{"compound": "ordered Ba0.5Sr0.5MgBi2", "space_group": "I4mm", "system": "(100) face, 4.6 Å thick film", "method": "r2SCAN", "surface energy [J/m2]": 0.47}